At the scalar-relativistic r2SCAN level, an isolated pair of neutral Tc and Ir atoms (lowest electronic state found, classical scattering by the repulsive part of the potential, Ir striking Tc at rest, by laboratory energy) (remark: not checked against measurements) shows a nuclear stopping power per unit atomic number density at 296 eV of 638 eV Å², a nuclear stopping power per unit atomic number density at 889 eV of 1310 eV Å², a nuclear stopping power per unit atomic number density at 2963 eV of 2630 eV Å² and a nuclear stopping power per unit atomic number density at 8890 eV of 4440 eV Å². At the scalar-relativistic r2SCAN level, an isolated neutral Br–Ru atom pair (Br → Ru (at rest), vs. E<sub>lab</sub>, classical scattering on the repulsive part of V(r), lowest state found) (remark: not checked against measurements) shows a nuclear stopping power per unit atomic number density at 179 eV of 402 eV Å², a nuclear stopping power per unit atomic number density at 537 eV of 781 eV Å², a nuclear stopping power per unit atomic number density at 1791 eV of 1420 eV Å² and a nuclear stopping power per unit atomic number density at 5372 eV of 2230 eV Å². According to scalar-relativistic r2SCAN, an isolated neutral La–Au atom pair (La → Au (at rest), vs. E<sub>lab</sub>, classical scattering on the repulsive part of V(r), lowest state found) (remark: not checked against measurements) has a nuclear stopping power per unit atomic number density at 171 eV of 468 eV Å², a nuclear stopping power per unit atomic number density at 512 eV of 948 eV Å², a nuclear stopping power per unit atomic number density at 1705 eV of 1890 eV Å² and a nuclear stopping power per unit atomic number density at 5116 eV of 3200 eV Å². According to scalar-relativistic r2SCAN, an isolated neutral Ti–Tl atom pair (Tl → Ti (at rest), vs. E<sub>lab</sub>, classical scattering on the repulsive part of V(r), lowest state found) (remark: not checked against measurements) has a nuclear stopping power per unit atomic number density at 527 eV of 778 eV Å², a nuclear stopping power per unit atomic number density at 1581 eV of 1430 eV Å², a nuclear stopping power per unit atomic number density at 5270 eV of 2610 eV Å² and a nuclear stopping power per unit atomic number density at 15809 eV of 4190 eV Å². According to scalar-relativistic r2SCAN, an isolated neutral Ni–Sb atom pair (Ni → Sb (at rest), vs. E<sub>lab</sub>, classical scattering on the repulsive part of V(r), lowest state found) (remark: not checked against measurements) has a nuclear stopping power per unit atomic number density at 148 eV of 281 eV Å², a nuclear stopping power per unit atomic number density at 445 eV of 544 eV Å², a nuclear stopping power per unit atomic number density at 1482 eV of 984 eV Å² and a nuclear stopping power per unit atomic number density at 4446 eV of 1570 eV Å². At the scalar-relativistic r2SCAN level, an isolated neutral Ge–Au atom pair (Ge → Au (at rest), vs. E<sub>lab</sub>, classical scattering on the repulsive part of V(r), lowest state found) (remark: not checked against measurements) shows a nuclear stopping power per unit atomic number density at 137 eV of 255 eV Å², a nuclear stopping power per unit atomic number density at 411 eV of 504 eV Å², a nuclear stopping power per unit atomic number density at 1369 eV of 948 eV Å² and a nuclear stopping power per unit atomic number density at 4106 eV of 1580 eV Å². At the scalar-relativistic r2SCAN level, an isolated neutral He–Xe atom pair (Xe → He (at rest), vs. E<sub>lab</sub>, classical scattering on the repulsive part of V(r), lowest state found) (remark: this method missed its lab check on noble gases' repulsion below 80 eV) shows a nuclear stopping power per unit atomic number density at 3380 eV of 398 eV Å², a nuclear stopping power per unit atomic number density at 10141 eV of 582 eV Å², a nuclear stopping power per unit atomic number density at 33802 eV of 753 eV Å² and a nuclear stopping power per unit atomic number density at 101406 eV of 837 eV Å². According to scalar-relativistic r2SCAN, an isolated neutral In–Au atom pair (In → Au (at rest), vs. E<sub>lab</sub>, classical scattering on the repulsive part of V(r), lowest state found) (remark: not checked against measurements) has a nuclear stopping power per unit atomic number density at 158 eV of 424 eV Å², a nuclear stopping power per unit atomic number density at 475 eV of 835 eV Å², a nuclear stopping power per unit atomic number density at 1583 eV of 1600 eV Å² and a nuclear stopping power per unit atomic number density at 4749 eV of 2700 eV Å². At the scalar-relativistic r2SCAN level, an isolated neutral F–V atom pair (V → F (at rest), vs. E<sub>lab</sub>, classical scattering on the repulsive part of V(r), lowest state found) (remark: not checked against measurements) shows a nuclear stopping power per unit atomic number density at 368 eV of 314 eV Å², a nuclear stopping power per unit atomic number density at 1104 eV of 544 eV Å², a nuclear stopping power per unit atomic number density at 3681 eV of 898 eV Å² and a nuclear stopping power per unit atomic number density at 11044 eV of 1140 eV Å². At the scalar-relativistic r2SCAN level, an isolated neutral Sn–Pt atom pair (Sn → Pt (at rest), vs. E<sub>lab</sub>, classical scattering on the repulsive part of V(r), lowest state found) (remark: not checked against measurements) shows a nuclear stopping power per unit atomic number density at 161 eV of 428 eV Å², a nuclear stopping power per unit atomic number density at 483 eV of 852 eV Å², a nuclear stopping power per unit atomic number density at 1609 eV of 1640 eV Å² and a nuclear stopping power per unit atomic number density at 4826 eV of 2770 eV Å². According to scalar-relativistic r2SCAN, an isolated pair of neutral As and Bi atoms (lowest electronic state found, classical scattering by the repulsive part of the potential, As striking Bi at rest, by laboratory energy) (remark: not checked against measurements) has a nuclear stopping power per unit atomic number density at 136 eV of 271 eV Å², a nuclear stopping power per unit atomic number density at 408 eV of 526 eV Å², a nuclear stopping power per unit atomic number density at 1359 eV of 1000 eV Å² and a nuclear stopping power per unit atomic number density at 4076 eV of 1640 eV Å². At the scalar-relativistic r2SCAN level, an isolated pair of neutral H and Si atoms (lowest electronic state found, classical scattering by the repulsive part of the potential, Si striking H at rest, by laboratory energy) (remark: not checked against measurements) shows a nuclear stopping power per unit atomic number density at 2886 eV of 135 eV Å², a nuclear stopping power per unit atomic number density at 8659 eV of 143 eV Å² and a nuclear stopping power per unit atomic number density at 28862 eV of 132 eV Å². According to scalar-relativistic r2SCAN, an isolated neutral Cs–Au atom pair (Au → Cs (at rest), vs. E<sub>lab</sub>, classical scattering on the repulsive part of V(r), lowest state found) (remark: not checked against measurements) has a nuclear stopping power per unit atomic number density at 248 eV of 703 eV Å², a nuclear stopping power per unit atomic number density at 745 eV of 1400 eV Å², a nuclear stopping power per unit atomic number density at 2482 eV of 2750 eV Å² and a nuclear stopping power per unit atomic number density at 7446 eV of 4620 eV Å². At the scalar-relativistic r2SCAN level, an isolated neutral Ga–I atom pair (Ga → I (at rest), vs. E<sub>lab</sub>, classical scattering on the repulsive part of V(r), lowest state found) (remark: not checked against measurements) shows a nuclear stopping power per unit atomic number density at 155 eV of 331 eV Å², a nuclear stopping power per unit atomic number density at 465 eV of 628 eV Å², a nuclear stopping power per unit atomic number density at 1549 eV of 1170 eV Å² and a nuclear stopping power per unit atomic number density at 4648 eV of 1840 eV Å². According to scalar-relativistic r2SCAN, an isolated neutral F–Re atom pair (F → Re (at rest), vs. E<sub>lab</sub>, classical scattering on the repulsive part of V(r), lowest state found) (remark: not checked against measurements) has a nuclear stopping power per unit atomic number density at 110 eV of 53.8 eV Å², a nuclear stopping power per unit atomic number density at 331 eV of 101 eV Å², a nuclear stopping power per unit atomic number density at 1102 eV of 181 eV Å² and a nuclear stopping power per unit atomic number density at 3306 eV of 269 eV Å². At the scalar-relativistic r2SCAN level, an isolated neutral Na–Hg atom pair (Na → Hg (at rest), vs. E<sub>lab</sub>, classical scattering on the repulsive part of V(r), lowest state found) (remark: not checked against measurements) shows a nuclear stopping power per unit atomic number density at 111 eV of 80.5 eV Å², a nuclear stopping power per unit atomic number density at 334 eV of 144 eV Å², a nuclear stopping power per unit atomic number density at 1115 eV of 245 eV Å² and a nuclear stopping power per unit atomic number density at 3344 eV of 365 eV Å².